DFT results

crystal & system & theory & remark & log10 of the defect diffusion coefficient in cm²/s for charge state +1 at 100 °C & log10 of the defect diffusion coefficient in cm²/s for charge state +1 at 200 °C & log10 of the defect diffusion coefficient in cm²/s for charge state +1 at 300 °C & log10 of the defect diffusion coefficient in cm²/s for charge state +1 at 400 °C \\
\hline
a-Sn-Zn-O (Sn:Zn = 1:2) containing an H_i defect & structure 2, 154 atoms per cell & DD-PBE0 + transition-state theory with r²SCAN prefactors & a learned potential made the glass; the activation energy is too high, to judge by measurements on In-Ga-Zn oxides & -16.7 & -13.1 & -10.8 & -9.3 \\